DFT results

formula	system	method	remark	result
CuCl + SiCl2 → Cu(SiCl3) (insertion, gas phase)	-	PBE0-D3(BJ)//ωB97X-D3(BJ)	the same calculation in ωB97M-V missed its lab check on transition metals' reaction enthalpies	reaction enthalpy at 298 K -195.5 kJ/mol
Rh interstitial in a-Hf41Si11N48	inserted into the largest voids, then relaxed, average over sites	RPBE on r2SCAN geometries	not checked against measurements; a learned potential made the glass	solution energy (against bulk Rh) -0.50 eV
non-crystalline HfO2 layer over a non-crystalline SiO2 underlayer	O atom (bonded to 2 Si at 1.64 to 1.81 Å and 1 Hf at 2.21 Å; 2.2 Å from the defect's centre; 1.8 Å into the amorphous SiO2 from the interface) at interstitial H (charge -1; 0.9 Å into the amorphous SiO2 from the interface) in a stack	HSE06 ΔSCF	atoms' shifts narrowly missed their lab check; one small model of the interface; includes this model's interface dipole	core-level O 1s binding-energy shift (relative to the mean line inside the amorphous HfO2 without the defect) 1.37 eV
B4 zinc(II) oxide	Au_Zn center, +2 charge state, S = 1/2, symmetry close to Cs	r2SCAN on HSE06 geometries	-	net spin on all the Au atoms 0.18 electrons; net spin on all the O atoms 0.74 electrons; net spin on all the Zn atoms 0.09 electrons
Ni solute at the (10-11)[1-210] STGB in hcp Ru	substitutional at Ru site, 7.6 solute atoms/nm²	LAK + Landauer transport	the same calculation in r2SCAN missed its lab check on pure metals' clean boundaries; may not be converged	specific resistance added to the clean boundary's 0.076 fΩ m²; specific resistance 0.364 fΩ m²; mean electron reflection probability 37.2 %; Landauer conductance per area 1.022 ×10¹⁵ S/m²
amorphous gallium-zinc oxide (5:1 Ga:Zn)	O atom (bonded to 3 Ga; 3.26 Å from the defect) at an O vacancy holding two H (charge 0; as two H on metals; the missing O was bonded to 2 Ga and 2 Zn; nearest metals Zn at 1.8 Å, Ga at 2.0 Å, Ga at 2.1 Å, Zn at 2.3 Å and Ga at 3.3 Å)	LAK on r2SCAN geometries	such values missed their lab check; a learned potential made the glass	quadrupole coupling C_Q of ¹⁷O 5.42 MHz
hydrogenated amorphous silicon carbonitride (SiCN:H) with 39% H (modelled as Si36N22C28H54)	one He atom, at one cell's bottleneck, in a ring of 13 Si, 10 C and 3 N atoms, centred 1.98 Å from the nearest atom of the undisturbed glass, closest contact He to H 2.04 Å	r2SCAN on r2SCAN+rVV10 geometries	not checked against measurements; the glass is a bond-switching model	barrier to permeation (highest point of the easiest path through the glass, relative to the free gas) 0.17 eV; barrier to diffusion (highest point of the easiest path through the glass, relative to the lowest site) 0.17 eV
WF6 at the H-terminated 4H-SiC(0001) surface, one H atom per topmost Si	1.02 intact molecules per nm²	HSE06-D3//r2SCAN+rVV10	not checked against measurements	adsorption energy (negative if bound) -0.32 eV
aqueous conversion of [ZnF3(H2O)2]⁻ (trigonal bipyramidal, singlet) to [ZnF3(H2O)3]⁻ (octahedral, singlet)	any H2O consumed or released counted as liquid water	ωB97M-V/SMD//B3LYP-D4 with 12 explicit outer waters and a learned potential's vibrations	not checked against measurements; unsure by about 10 kJ/mol	standard Gibbs energy change at 25 °C 4.0 kJ/mol
an isolated pair of neutral Sc and Kr atoms	lowest electronic state found, relative to the separate atoms	scalar-relativistic ωB97M-V	not checked against measurements	interaction energy (2 Å apart) 3.850 eV; interaction energy (2.2 Å apart) 1.949 eV; interaction energy (2.4 Å apart) 1.039 eV; interaction energy (2.6 Å apart) 0.605 eV; interaction energy (2.8 Å apart) 0.381 eV; interaction energy (3 Å apart) 0.247 eV
wurtzite-structure Ga0.75Sc0.25N with 8.33% of its cation sites occupied by Lu	zero external stress, random alloy modelled by one Ga32Sc12Lu4N48 SQS	r2SCAN+rVV10	-	density 5.793 g/cm³; effective polar phonon frequency (perpendicular to c) 532 cm-1; effective polar phonon frequency (along c) 451 cm-1
CH3C(CH2)CH3_ads on rhodium (111)	-	detailed balance with unit sticking on optB88-vdW//rev-vdW-DF2	the same calculation in rev-vdW-DF2 missed its lab check on binding energies	log10 of the desorption rate constant in s⁻¹ (200 °C) 4.3; log10 of the desorption rate constant in s⁻¹ (300 °C) 6.5; log10 of the desorption rate constant in s⁻¹ (400 °C) 8.1